DFT results

Crystal	Symmetry	Functional	ε2 at 3 eV excluding the intraband (Drude) term	ε2 at 5 eV excluding the intraband (Drude) term
Zr3Rh2IrZn3	P-62m	DFT-r2SCAN	18	8.6